Computed values

SrLa2Se4 (Pnma) by r2SCAN+rVV10 => electron density-of-states effective mass 0.67 m0, effective density of states for electrons at room temperature 1.4e+19 cm⁻³, energy distance from the lowest conduction band to the next 0.21 eV, hole eff. mass 1.1 m0, valence-band density-of-states effective mass 1.2 m0, NV (300 K) 3.4e+19 cm⁻³
La2MgNbO6 (R-3) by DFT (r2SCAN) => electron density-of-states effective mass 21 m0, effective density of states for electrons at room temperature 2.5e+21 cm⁻³, energy distance to the next-lowest conduction band with the same spin orientation 0.00 eV, hole eff. mass 8.6 m0, valence-band density-of-states effective mass 14 m0, NV (300 K) 1.2e+21 cm⁻³